[r²SCAN+rVV10] wurtzite Al₀.₆₇Sc₀.₃₃N(0001) film sandwiched between two Mo(110) electrodes under short-circuit boundary conditions, 8 cation planes thick, ordered alloy with zigzag chains of the rarer cation, bcc Mo strained to fit the film, abrupt single-domain model, with 1/3 N removed and 1/3 O added for each outermost cation at its top interface, polarized away from the top interface (remark: the same calculation in HSE06 missed its lab check): φBn at the interface where P points from the electrode into the film = 1.06 eV, electron Schottky barrier height with polarization pointing toward the interface = 1.43 eV, Φp (P pointing away from the interface) = 2.31 eV, hole barrier Φh at the interface with positive bound polarization charge = 1.94 eV
[binary-encounter-Bethe (BEB) theory on G0W0 levels//ωB97X-D3(BJ)] gaseous PEt3, name: triethylphosphine (remark: not checked against measurements): total electron ionization cross section at 10 eV = 0.400 Å², total electron ionization cross section at 12 eV = 1.16 Å², total electron ionization cross section at 15 eV = 3.47 Å², total electron ionization cross section at 20 eV = 8.70 Å², total electron ionization cross section at 30 eV = 16.1 Å², total electron ionization cross section at 50 eV = 21.6 Å²
[r²SCAN + one-dimensional multiphonon theory with HSE06 coupling] rhombohedral perovskite lanthanum aluminate, Bi atom occupying an Al lattice site, net spin 0 μB at charge +2 and 1 μB at charge +1 (remark: one charge is never the lowest (negative U); such values missed their lab check badly, and real capture can be far faster): σp(T = 300 K) for direct multiphonon capture of a hole at a defect of charge +1 = 2.2e-19 cm²
[r²SCAN ΔSCF on r²SCAN+rVV10 geometries] 1 ML H(fcc)/Ru(0001), Cl atom (bonded to In; one of 3 alike) of intact adsorbed InCl3, coverage 0.99 per nm² (remark: its lab check passed, but had no case like this): Cl 2p3/2 core-level binding energy relative to EF (calibrated against one experimental peak) = 197.40 eV
[HSE06 on r²SCAN geometries] a-Ga-Zn-O (cation ratio Ga:Zn = 1:1), Ga atom (bonded to 4 O; to 5 O without the defect; 2.37 Å from the defect) at an O vacancy holding one H (charge +1; as H on metal; the missing O was bonded to 3 Ga; nearest metals Ga at 1.9 Å, Ga at 2.4 Å, Ga at 2.8 Å, Zn at 2.9 Å and Zn at 3.4 Å) (remark: such values missed their lab check; a learned potential made the glass): quadrupole interaction constant C_Q of the ⁷¹Ga nucleus = 42.4 MHz
[r²SCAN on r²SCAN+rVV10 geometries] hydroxylated monoclinic ZrO2(001), with 7.5 bridging OH per nm², surface O atom (bonded to 2 Zr, and to Si of the adsorbate; level with the adsorbate-free surface's top heavy atom) beside the adsorbed product of the step O-H* + SiMe3(NMe2) → O-SiMe3* + HNMe2, coverage 0.93 per nm² (remark: the product may have lower forms): net Bader charge of the oxygen atom in the ground state = -1.50 e, Bader charge on core-ionised O, counting the hole's positive charge = -0.90 e
[LAK on r²SCAN geometries] BP (F-43m) with O on 6.25% of the P sites (2.7×10²¹ cm⁻³), periodic array of neutral dopants, at the undoped r2SCAN lattice, site symmetry 3m, no spin-orbit coupling (remark: not checked against measurements; other states lie between the host-like edges): theoretical Eg(doped) − Eg(undoped), taken between host-like band edges = 0.268 eV
[r2SCAN meta-GGA] Zn at the Σ27 (115)[1-10] symmetric tilt grain boundary in fcc Cu, substituting for Cu 1.0 Å from the boundary plane, one solute atom per 1.00 nm² (remark: this method missed its lab check): dopant or impurity segregation energy, bulk Cu substitutional site as zero (negative if trapped) = -0.06 eV